First-principles data

BeS2SeZn2 [P3m1] was studied in GGA-PBEsol, where its volume equals 18 A^3/atom.
BiMgO3 [R-3] (-1% equibiaxial strain in (10-10)) was studied in MACE-MPA-0 (machine-learned potential), where its elastic strain energy equals 1.932 meV per atom and its ⟨σ∥⟩ (tension positive) equals -2.235 GPa.
F6HfSr [Fm-3m] was studied in GGA-PBEsol (remark: doubtful), where its hole effective mass mh* harmonically averaged over directions equals 5.996 m₀.
BrCa2Sb [R-3m] was studied in GGA-PBEsol (remark: doubtful), where its ε∞ (isotropic average) equals 7.235 and its direction-averaged n(0) equals 2.690.